According to r²SCAN, Ag2 F6 Li1 in P321 has a net spin moment of 0.00 Bohr magnetons per atom. At the r2SCAN+rVV10 level, Ga1 N6 P3 in Fdd2 shows a net spin moment of 0.00 Bohr magnetons per atom. At the r2SCAN+U level, Ni1 O5 Sr4 in P4/m shows a net spin moment of 0.00 Bohr magnetons per atom. According to r2SCAN+U+rVV10, Mn2 O6 Te1 Zn1 in R3 has a net spin moment of 0.00 Bohr magnetons per atom. At the r2SCAN+rVV10 level, ZrO(CO3) (zirconium oxycarbonate) in Pbcm shows a net spin moment of 0.00 Bohr magnetons per atom. According to r2SCAN+rVV10, Cs2Ag2HgAs2 in C2/m has a net spin moment of 0.00 Bohr magnetons per atom. According to r2SCAN+rVV10, Ge1 Mo1 Se5 in P1 has a net spin moment of 0.00 Bohr magnetons per atom. At the r²SCAN level, Au1 Mo1 N1 in P-31m shows a net spin moment of 0.00 Bohr magnetons per atom. According to r²SCAN, Cr1 In2 Ti5 in I4/mcm has a net spin moment of 0.19 Bohr magnetons per atom. According to r²SCAN, B3 Ga2 in P-3m1 has a net spin moment of 0.00 Bohr magnetons per atom. At the r²SCAN level, Gd2 Mo1 O5 in C2/m (remark: the magnetic order is undecided) shows a net spin moment of 0.00 Bohr magnetons per atom. According to r²SCAN, Dy2 Mg1 S4 in C2/m (remark: 4f moments left out) has a net spin moment of 0.00 Bohr magnetons per atom. According to r²SCAN, cubic terbium(III) hydride (remark: 4f moments left out) has a net spin moment of 0.00 Bohr magnetons per atom. At the r²SCAN level, Cu1 O6 Pt2 Sc1 in P2 shows a net spin moment of 0.00 Bohr magnetons per atom. At the r²SCAN level, Fe2 Pd4 Sn5 Ti2 Zr3 in P42/nmc (remark: the magnetic order is undecided) shows a net spin moment of 0.20 Bohr magnetons per atom. According to r²SCAN, Ge1 Ni5 Ti1 in Amm2 has a net spin moment of 0.00 Bohr magnetons per atom. At the r²SCAN level, Ag3VO4 in R-3 shows a net spin moment of 0.00 Bohr magnetons per atom. At the HSE06+D3 level, V2OCl4 in C2/m shows a net spin moment of 0.00 Bohr magnetons per atom. According to r2SCAN+rVV10, Al3 La1 Te6 in P2/c has a net spin moment of 0.00 Bohr magnetons per atom. According to r²SCAN, Ge1 Mn1 N5 Si2 in P21/c has a net spin moment of 0.00 Bohr magnetons per atom. According to r²SCAN, In2 Mo1 O6 in P42/mnm has a net spin moment of 0.00 Bohr magnetons per atom. According to r²SCAN, LaPO4 in P213 has a net spin moment of 0.00 Bohr magnetons per atom. At the r2SCAN+U+rVV10 level, Bi2NiO5 in Pna21 shows a net spin moment of 0.00 Bohr magnetons per atom. According to r²SCAN, Co1 Fe1 Mn1 in P-3m1 has a net spin moment of 0.00 Bohr magnetons per atom. According to r²SCAN, BaPd3Si5 in P21/m has a net spin moment of 0.00 Bohr magnetons per atom. According to r2SCAN+U, MgFeInO4 in P21/m has a net spin moment of 0.00 Bohr magnetons per atom. According to r²SCAN, Ge2 Y1 Zn4 in P42/mnm has a net spin moment of 0.00 Bohr magnetons per atom. At the r²SCAN level, Ba1 Ga3 La5 in P-1 (remark: the magnetic order is undecided) shows a net spin moment of 0.11 Bohr magnetons per atom. At the r2SCAN+U level, AlVO3 in R3c shows a net spin moment of 0.40 Bohr magnetons per atom. According to r2SCAN+rVV10, Gd2 O4 Sn1 in Pnma (remark: the magnetic order is undecided) has a net spin moment of 0.00 Bohr magnetons per atom. At the r2SCAN+U+rVV10 level, CrF3 (chromium trifluoride) in P6322 shows a net spin moment of 0.00 Bohr magnetons per atom. At the r²SCAN level, Mn1 N4 Pr1 Zn3 in P21/m (remark: 4f moments left out) shows a net spin moment of 0.00 Bohr magnetons per atom.